PET-MAD-S 1.6 (machine-learned potential) gives Ga2MoTi3 in P4/mmm a volume of 15.8 Å³ per atom.
DFT-HSE06 gives InAg5 in P2/m a volume of 18.4 Å³ per atom.
DFT-HSE06 gives Zn2C in P-3m1 a volume of 13.7 Å³ per atom.
PET-OMAD-S (machine-learned potential) gives RhAl in Cmme a volume of 13.6 Å³ per atom.